[r²SCAN+U] triclinic As1 Ni1 O2 in P1, triclinic: bulk over shear modulus = 2.27, longitudinal sound speed = 5.05 km/s, transverse sound speed = 2.66 km/s, mean sound speed = 2.97 km/s, Debye temperature = 372 K, minimum lattice thermal conductivity = 1.0 W/(m K)